Simulation summary

* rutile (TiO₂), Mo(Ti) defect, charge +1, spin 1/2, about Cs symmetry, nucleus: Ti with 6 O at 1.91 to 2.02 Å, 2.99 Å from the atom with the most spin, mean of 2 alike: DD-PBE0 on HSE06 geometries (remark: not checked against measurements; its structure isn't quite that of the measured centre) ⁴⁷Ti quadrupolar coupling constant -17.8 MHz
* antiferrodistortive TiSrO₃, vanadium dopant on a titanium site, charge -1, spin 1, about C1 symmetry, nucleus: Ti with 6 O at 1.85 to 2.04 Å, 3.87 Å from the atom with the most spin: PBEsol on HSE06 geometries (remark: not checked against measurements; some of the distortion may be the host's own) ⁴⁷Ti quadrupolar coupling constant -15.7 MHz